First-principles data

Compound & Space group & Case & Theory & Energy of formation [eV] \\
\hline
Sc4GaTe2Se & P2/m & neutral Ga-on-Sc antisite (next to 2 Ga, 1 Se and 3 Te), 32-atom cell, from the pure elements & GGA-PBEsol & 2.23 \\